Computed values

Task: estimate the r²SCAN result for an O atom (bonded to 1 In, 1 Ga and 2 Zn; 3.80 Å from the defect) at interstitial H (charge +1; as a hydroxyl; nearest metals Zn at 2.3 Å, In at 2.5 Å, Zn at 2.6 Å, Ga at 2.6 Å and Zn at 2.8 Å) in amorphous form of InGaZnO4 (remark: not checked against measurements; a learned potential made the glass; without the cell's charged background, about 0.2 eV higher per unit of positive charge; with the core hole its sign may differ).
Answer: O 1s BE shift (initial state only) vs. mean O BE of the defect-free film 0.03 eV and O 1s binding energy shift without final-state effects, relative to the same atom in the absence of the defect 0.01 eV

Q: What does GGA-PBEsol give for the band of the N-C stretch of CH3 bonded to N (mixed with the skeletal bend at Hf bonded to three N and O; N-C stretch of CH2 bonded to C and N; the higher in wavenumber of 2 such; 3 modes per cell) at the reacting site after the step O-H* + Hf(NEtMe)4 → O-Hf(NEtMe)3* + HNEtMe on Ge(100)-(2×1):H,OH (one of each per dimer, OH at the same end of every dimer in a row) (lateral cell size 1.3 nm²) (remark: the product may have lower forms)?
A: The d_avg of the bonds involved in the stretching mode is 1.450 Å.